{"formula": "α-Ga2O3 (R-3c) with Ti at 6.25% of the Ga positions and a dopant density of 2.6 × 10²¹ /cm³", "case": "periodic array of neutral dopants, at the undoped r2SCAN lattice, site symmetry 1, no spin-orbit coupling", "xc": "r2SCAN meta-GGA", "remark": "not checked against measurements; another form is close in energy, and other methods may prefer it", "calculated change in E_g with doping (host-like valence edge to host-like conduction edge) [eV]": 0.259}
{"formula": "Se-doped BP (F-43m, 6.25% of P sites substituted, 2.7×10²¹ cm⁻³)", "case": "periodic array of neutral dopants, at the undoped r2SCAN lattice, no spin-orbit coupling", "xc": "TASK on r2SCAN geometries", "remark": "the same calculation in HSE06 missed its lab check", "calculated change in E_g with doping (host-like valence edge to host-like conduction edge) [eV]": -0.010}
{"formula": "P63mc ZnO containing 1.2×10²¹ cm⁻³ of Ce_Zn substitutional defects (2.78% of Zn sites)", "case": "periodic array of neutral dopants, at the undoped r2SCAN lattice, site symmetry m, no spin-orbit coupling", "xc": "LAK on r2SCAN geometries", "remark": "the same calculation in HSE06 missed its lab check; another form is close in energy, and other methods may prefer it", "calculated change in E_g with doping (host-like valence edge to host-like conduction edge) [eV]": 0.066}
{"formula": "Si3Ge (P-4m2) with Ga on 1.56% of the Ge sites (1.9×10²⁰ cm⁻³)", "case": "ordered alloy, periodic array of neutral dopants, at the undoped r2SCAN lattice, no spin-orbit coupling", "xc": "LAK on r2SCAN geometries", "remark": "the same calculation in HSE06 missed its lab check", "calculated change in E_g with doping (host-like valence edge to host-like conduction edge) [eV]": -0.032}
{"formula": "cubic SrTiO3 (Pm-3m) doped with Nb on 12.5% of the Ti sites (2.1×10²¹ cm⁻³)", "case": "periodic array of neutral dopants, at the undoped r2SCAN lattice, no spin-orbit coupling", "xc": "TASK on r2SCAN geometries", "remark": "the same calculation in HSE06 missed its lab check; forms that distort the whole host were lower", "calculated change in E_g with doping (host-like valence edge to host-like conduction edge) [eV]": 0.167}
{"formula": "InGaZnO4 (R3m) with [H_O] = 4.9×10²⁰ cm⁻³ (1% of all O sites)", "case": "crystal with Ga and Zn in separate layers, periodic array of neutral dopants, site beside 1 Ga and 3 Zn, at the undoped r2SCAN lattice, no spin-orbit coupling", "xc": "TASK on r2SCAN geometries", "remark": "the same calculation in HSE06 missed its lab check", "calculated change in E_g with doping (host-like valence edge to host-like conduction edge) [eV]": 0.054}
{"formula": "InGaZnO4:Sb (R3m, 11.1% substitution on the Zn site, [Sb] = 1.4×10²¹ cm⁻³)", "case": "crystal with Ga and Zn in separate layers, periodic array of neutral dopants, at the undoped r2SCAN lattice, site symmetry m, no spin-orbit coupling", "xc": "TASK on r2SCAN geometries", "remark": "the same calculation in HSE06 missed its lab check; another form is close in energy, and other methods may prefer it", "calculated change in E_g with doping (host-like valence edge to host-like conduction edge) [eV]": 0.514}
{"formula": "F-43m GaAs host with antimony incorporated at 3.12% of the arsenic lattice positions (6.9×10²⁰ cm⁻³)", "case": "periodic array of neutral dopants, at the undoped r2SCAN lattice, no spin-orbit coupling", "xc": "HSE06 on r2SCAN geometries", "remark": "this method missed its lab check", "calculated change in E_g with doping (host-like valence edge to host-like conduction edge) [eV]": -0.010}
{"formula": "cubic In2O3 (space group Ia-3) in which Se replaces 2.08% of the O atoms (9.5×10²⁰ cm⁻³)", "case": "periodic array of neutral dopants, at the undoped r2SCAN lattice, no spin-orbit coupling", "xc": "TASK on r2SCAN geometries", "remark": "the same calculation in HSE06 missed its lab check; other states lie between the host-like edges", "calculated change in E_g with doping (host-like valence edge to host-like conduction edge) [eV]": 0.089}
{"formula": "cubic In2O3 (space group Ia-3) in which Mn replaces 3.12% of the In atoms (9.5×10²⁰ cm⁻³)", "case": "periodic array of neutral dopants, site beside 6 O, at the undoped r2SCAN lattice, site symmetry 2, no spin-orbit coupling", "xc": "HSE06 on r2SCAN geometries", "remark": "not checked against measurements; another form is close in energy, and other methods may prefer it; other states lie between the host-like edges", "calculated change in E_g with doping (host-like valence edge to host-like conduction edge) [eV]": 0.048, "calculated gap between occupied and unoccupied bands of the doped supercell at the sampled k-points [eV]": 2.040}
{"formula": "zinc-doped InAlP2 (P-4m2) containing 6.8×10²⁰ cm⁻³ of substitutional Zn_Al (6.25% of that sublattice)", "case": "ordered alloy, periodic array of neutral dopants, at the undoped r2SCAN lattice, no spin-orbit coupling", "xc": "HSE06 on r2SCAN geometries", "remark": "this method missed its lab check", "calculated change in E_g with doping (host-like valence edge to host-like conduction edge) [eV]": -0.047}
{"formula": "selenium-doped GaAlAs2 (P-4m2) containing 3.4×10²⁰ cm⁻³ of substitutional Se_As (1.56% of that sublattice)", "case": "ordered alloy, periodic array of neutral dopants, at the undoped r2SCAN lattice, no spin-orbit coupling", "xc": "TASK on r2SCAN geometries", "remark": "the same calculation in HSE06 missed its lab check", "calculated change in E_g with doping (host-like valence edge to host-like conduction edge) [eV]": -0.018}